DFT results

Formula; Space group; System; Theory; Result; observed
rock salt manganese selenide; -; -; r²SCAN; "density 5.58 g/cm³; energy above competing phases 40 meV/atom; cohesive energy 3.78 eV/atom"; density = 5.45 g/cm³ (cubic, 298 K), cohesive energy = 680 kJ/mol (heats of formation)
Cs4BiBr3; Imma, no. 74; -; HSE06+D3; "density 5.13 g/cm³; energy above competing phases 19 meV/atom"; -
Ba2YAuO4; P4/mmm, no. 123; -; r²SCAN; density 6.47 g/cm³; -
BaMn2P2; I4/mmm, no. 139; -; r²SCAN+rVV10; "density 4.91 g/cm³; cohesive energy 4.31 eV/atom"; -
PdHg2Pb2; P4/mnc, no. 128; nonmagnetic calculation; r²SCAN; "density 11.99 g/cm³; cohesive energy 2.23 eV/atom; states at Fermi level 0.31 per eV per atom"; -
Cs2Ag2Te2Cl; I4/mmm; -; r²SCAN; "density 5.40 g/cm³; energy above competing phases 32 meV/atom; cohesive energy 2.85 eV/atom; states at Fermi level 0.31 per eV per atom"; -
SmThAs2S2; P4mm, no. 99; -; PBE; "density 7.42 g/cm³; energy above competing phases -23 meV/atom; states at Fermi level 0.24 per eV per atom"; -
LiAgO2; P42/mmc, no. 131; -; r²SCAN; density 5.25 g/cm³; -
CaZrNi2Bi2; P-4m2, no. 115; -; r²SCAN; "density 8.64 g/cm³; cohesive energy 4.17 eV/atom"; -
CsHg5Cl11; C2/m, no. 12; -; PBE; "density 4.27 g/cm³; energy above competing phases 2 meV/atom; cohesive energy 1.86 eV/atom"; -
RbEu2F5; I4/mcm, no. 140; -; PBE; "density 5.19 g/cm³; energy above competing phases 80 meV/atom; cohesive energy 4.71 eV/atom; states at Fermi level 0.07 per eV per atom"; -
Ba2CuO2F2; I4/mmm, no. 139; -; r²SCAN; "density 5.76 g/cm³; energy above competing phases 68 meV/atom; cohesive energy 4.98 eV/atom; states at Fermi level 0.04 per eV per atom"; -
K3AlH6; I4/mmm; -; r²SCAN; "density 1.62 g/cm³; cohesive energy 2.26 eV/atom"; -
Sc2TaVC4; P63/mmc; -; r²SCAN; "density 6.87 g/cm³; cohesive energy 7.15 eV/atom; states at Fermi level 0.25 per eV per atom"; -
Ba2Ta4O11; Pm; -; PBE; "density 8.47 g/cm³; energy above competing phases 227 meV/atom; cohesive energy 6.87 eV/atom; states at Fermi level 0.23 per eV per atom"; -
perovskite NaOsO3; -; -; PBE; "density 7.81 g/cm³; energy above competing phases -6 meV/atom; cohesive energy 5.03 eV/atom"; -